{"compound": "Mn4SnO8", "space_group": "C2/m, monoclinic", "method": "PBEsol+DMFT", "remark": "not the ground state", "largest screened d-shell local moment in the paramagnetic phase [μ_B]": 3.916, "largest instantaneous d-shell magnetic moment [μ_B]": 3.994}
{"compound": "Nb3Fe", "space_group": "P4/mmm, tetragonal", "method": "PBEsol+DMFT", "largest screened d-shell local moment in the paramagnetic phase [μ_B]": 0.499, "largest instantaneous d-shell magnetic moment [μ_B]": 1.873, "quasiparticle mass renormalization": 1.428}
{"compound": "IrPtTe6", "space_group": "R-3, rhombohedral", "system": "Fe-on-Ir substitution, site fraction 1/4", "method": "PBEsol+DMFT", "largest screened d-shell local moment in the paramagnetic phase [μ_B]": 0.341, "largest instantaneous d-shell magnetic moment [μ_B]": 1.703}
{"compound": "Fe3CoPtNi", "space_group": "Amm2, orthorhombic", "method": "PBEsol+DMFT", "largest screened d-shell local moment in the paramagnetic phase [μ_B]": 2.189, "largest instantaneous d-shell magnetic moment [μ_B]": 2.568}
{"compound": "FeIr3", "space_group": "P4/mmm", "method": "PBEsol+DMFT", "largest screened d-shell local moment in the paramagnetic phase [μ_B]": 0.887, "largest instantaneous d-shell magnetic moment [μ_B]": 2.059}
{"compound": "RhSeSO8", "space_group": "Cm, monoclinic", "method": "PBEsol+DMFT", "largest screened d-shell local moment in the paramagnetic phase [μ_B]": 0.842, "largest instantaneous d-shell magnetic moment [μ_B]": 1.427}
{"compound": "IrRh3", "space_group": "Pm-3m, cubic", "system": "(111) slab, 4.4 Å thick layer", "method": "PBEsol+DMFT", "largest screened d-shell local moment in the paramagnetic phase [μ_B]": 0.198, "largest instantaneous d-shell magnetic moment [μ_B]": 1.328, "quasiparticle mass renormalization": 1.229}
{"compound": "Fe3Ir", "space_group": "Pmmn, orthorhombic", "method": "PBEsol+DMFT", "largest screened d-shell local moment in the paramagnetic phase [μ_B]": 0.529, "largest instantaneous d-shell magnetic moment [μ_B]": 1.927, "quasiparticle mass renormalization": 1.602}
{"compound": "Ni4Au2Cu3", "space_group": "C2/m, monoclinic", "method": "PBEsol+DMFT", "largest screened d-shell local moment in the paramagnetic phase [μ_B]": 0.323, "largest instantaneous d-shell magnetic moment [μ_B]": 1.006, "quasiparticle mass renormalization": 2.240}
{"compound": "BaNi4O8", "space_group": "R-3m", "system": "B substituting for O (site 1 of 2), 1 in 16", "method": "PBEsol+DMFT", "largest screened d-shell local moment in the paramagnetic phase [μ_B]": 1.856, "largest instantaneous d-shell magnetic moment [μ_B]": 1.900}
{"compound": "RuFeIr4", "space_group": "Pmmm", "system": "(110) surface, 6.5 Å film", "method": "PBEsol+DMFT", "largest screened d-shell local moment in the paramagnetic phase [μ_B]": 1.972, "largest instantaneous d-shell magnetic moment [μ_B]": 2.502, "quasiparticle mass renormalization": 2.232}
{"compound": "CoVS3", "space_group": "P21/m", "system": "neutral S vacancy (4-fold site), 30-atom cell", "method": "PBEsol+DMFT", "largest screened d-shell local moment in the paramagnetic phase [μ_B]": 0.657, "largest instantaneous d-shell magnetic moment [μ_B]": 1.932}